Calculated properties

| crystal | space group | system | theory | remark | substitution energy E_sub [eV] |
|---|---|---|---|---|---|
| Mn4As6S3 | R3m | point defect Si_As (site 2 of 4), 1/12 substitution | AM05 | doubtful: it includes the strain energy of another functional's geometry | 0.14 |
| Sb4Te3 | R-3m | point defect P_Sb (site 2 of 4), 1/32 substitution | DFT-LDA | doubtful: it includes the strain energy of another functional's geometry | 0.86 |
| Sn3Ge8Si | P3m1 | point defect Al_Si, 1/4 substitution | MACE-MPA-0 (machine-learned potential) | - | -0.18 |
| Ti3SiO8 | Pm | vanadium atom occupying a Ti lattice site (site 3 of 3), 1/6 substitution | DFT (r2SCAN) | - | 2.43 |
| β-diniobium carbide | - | point defect Hf_Nb, 1/18 substitution | DFT-LDA | doubtful: it includes the strain energy of another functional's geometry | 0.02 |
| Co2Al2Si | P-3m1 | point defect In_Al, 1/12 substitution | DFT (r2SCAN) | - | 1.29 |
| TiNb3Mo4 | Pmmm | Ta substituting for Nb (site 1 of 2), 1 in 12 | MS-PBEl | doubtful: it includes the strain energy of another functional's geometry | -0.09 |
| Mo3Pd13 | Amm2 | point defect Pt_Pd (site 1 of 7), 1/26 substitution | DFT (PBEsol) | - | -0.21 |
| PdAl5 | I4/mcm | Cd substituting for Al (9-fold site), 1 in 40 | PET-MAD-S 1.6 (machine-learned potential) | - | 0.48 |
| Sc4AuZn3 | P4/mmm | point defect Mg_Zn (site 3 of 3), 1/12 substitution | r2SCAN+SOC | - | 0.84 |
| GaAlPSb | Pm | point defect Se_Sb (site 2 of 2), 1/8 substitution | MACE-MPA-0 (machine-learned potential) | - | -0.75 |
| Co2WSi3 | P-4m2 | point defect Mo_W, 1/4 substitution | vdW-DF3-opt1 | - | -0.23 |
| L10 AuCu | - | point defect Si_Cu, 1/16 substitution | PET-MAD-S 1.6 (machine-learned potential) | - | 0.48 |
| Ba3SrNb2O9 | P-3m1 | point defect H_O (6-fold site), 1/18 substitution | optB88-vdW | doubtful: it includes the strain energy of another functional's geometry | 5.07 |
| La3NbO7 | C2221 | point defect Sn_Nb, 1/4 substitution | r2SCAN+D3(BJ) | - | 6.09 |
| Cu3Au-type Ni3Sn | - | point defect Ge_Sn, 1/8 substitution | DFT-LDA | doubtful: it includes the strain energy of another functional's geometry | -0.44 |
| ordered Sc1.5Al0.5N | P63/mmc | point defect P_N, 1/16 substitution | hybrid DFT (HSE06) | - | 2.92 |
| Ta5Ti3C8 | C222 | Mg substituting for Ti (site 2 of 2), 1 in 6 | DFT (r2SCAN) | - | 2.76 |
| α-tungsten carbide | - | point defect Nb_W, 1/18 substitution | AM05 | doubtful: it includes the strain energy of another functional's geometry | 0.31 |
| SnGe13 | P1 | point defect As_Ge (site 12 of 13), 1/26 substitution | DFT (r2SCAN) | - | 0.63 |
| In3Ga2P4As | Cm | point defect Pb_Ga (site 2 of 2), 1/6 substitution | BEEF-vdW | doubtful: it includes the strain energy of another functional's geometry | 1.57 |
| alpha-germanium selenide | - | point defect Co_Ge, 1/16 substitution | SevenNet-0 (machine-learned potential) | doubtful: it includes the strain energy of another functional's geometry | 1.64 |
| Hf5S8 | R-3m | point defect Se_S (3-fold site), 1/16 substitution | r2SCAN-L | doubtful: it includes the strain energy of another functional's geometry | 0.56 |
| Cu2ZnI4 | I-42m | Cd substituting for Cu, 1 in 10 | r2SCAN+D3(BJ)-ATM | - | 0.84 |
| BaAu2GaGe | Cmme | point defect Cu_Ga, 1/6 substitution | hybrid DFT (HSE06) | doubtful | 0.76 |
| fergusonite yttrium niobate | C2/c | point defect Lu_Y, 1/4 substitution | DFT (PBEsol) | - | 0.34 |
| MgHg4Te5 | Cm | Al substituting for Hg (site 3 of 4), 1 in 12 | hybrid DFT (HSE06) | doubtful: it includes the strain energy of another functional's geometry | 0.04 |
| Ni2AuIn2 | P3m1 | point defect Cd_Au (6-fold site), 1/6 substitution | DFT (PBEsol) | - | -0.16 |
| ordered ScSe0.5S0.5 | P63/mmc | point defect Cl_Se, 1/8 substitution | hybrid DFT (HSE06) | - | 1.18 |
| NaBeAs | P63/mmc | point defect Zn_Na, 1/8 substitution | DFT (PBEsol) | - | 2.01 |
| Pd2In3 | P-3m1 | Nb substituting for Pd, 1 in 12 | DFT (PBEsol) | doubtful | 2.43 |
| D03 triiron aluminide | - | vanadium atom occupying a Fe lattice site (next to 4 Al and 4 Fe), 1/24 substitution | TM | doubtful: it includes the strain energy of another functional's geometry | 0.19 |